Calculated properties

1. LaYHgZn in F-43m: HSE06 (remark: without LO-TO splitting) highest Γ-point phonon frequency 127 cm⁻¹
2. Ba2MgCdPt4In2 in C222: HSE06 polycrystalline longitudinal sound velocity 3.207 km s⁻¹, transverse acoustic velocity v_T in polycrystalline form 1.434 km s⁻¹, Debye temperature from elastic wave velocities 167.4 K
3. orthorhombic WP, +3% biaxial strain in the (001) plane: r2SCAN (remark: without LO-TO splitting) highest Γ-point phonon frequency 413 cm⁻¹
4. MgHg4STe4 in Imm2: HSE06 calculated E_g (direct) 0.299 eV